Simulation summary

[MACE-MPA-0 (machine-learned potential)] CrPd9Au2 (I4/mmm), I4/mmm order with 67% unlike pairs: bulk modulus K = 144 GPa
[PET-OMat-S (machine-learned potential)] Ge1 In1 Mg2 Sr1 (I4mm, No. 107): bulk modulus K = 38 GPa
[HSE06] Al5 Au1 Mo1 Ta1 (Pmm2, No. 25): bulk modulus K = 153 GPa
[r2SCAN+D3(BJ)] TiPt2S3Se3 (P3m1): bulk modulus K = 45 GPa
[r2SCAN+D3(BJ)] Br1 C1 N1 (R3m, No. 160): bulk modulus K = 11 GPa
[MACE-MPA-0+D3(BJ) (machine-learned potential)] Bi4 Sb2 Se3 (P3̄m1, No. 164): bulk modulus K = 41 GPa
[GGA-PBEsol] Cs2AlH5 (P4/mmm): bulk modulus K = 20 GPa
[MACE-MPA-0 (machine-learned potential)] Al3 Rh1 Ti2 (Cmmm, No. 65): bulk modulus K = 143 GPa
[r²SCAN] Be1 Cd6 Se7 (R3, No. 146): bulk modulus K = 55 GPa
[CHGNet 0.3.0 (machine-learned potential)] LaRuSbO6 (P312): bulk modulus K = 122 GPa
[GGA-PBEsol] Cs2TeCl4I2 (I4/m): bulk modulus K = 11 GPa
[PET-OMat-S (machine-learned potential)] Al1 Co2 Ta2 (P4/mbm, No. 127): bulk modulus K = 190 GPa
[PET-OMat-S (machine-learned potential)] Mn4AgC2As (P-6m2): bulk modulus K = 160 GPa
[GGA-PBEsol] In1 S1 (Fm3̄m, No. 225), P = 1.5 GPa: bulk modulus K = 75 GPa
[PET-OMat-S (machine-learned potential)] HfFeAs (P-62m) (remark: not the ground state): bulk modulus K = 156 GPa
[SevenNet-l3i5 (machine-learned potential)] Cd1 Mg1 Se6 Zn4 (P3m1, No. 156): bulk modulus K = 50 GPa